First-principles data

BaMoF7 (space group P21/c); r²SCAN+U; mass density: 4.42 g/cm^3; energy above the convex hull of competing phases: 81 meV/atom
Tb3Ir2Ge3 (space group Cmcm, no. 63); r2SCAN meta-GGA; mass density: 11.09 g/cm^3; energy above the convex hull of competing phases: 3 meV/atom; electronic DOS g(EF): 0.39 per eV per atom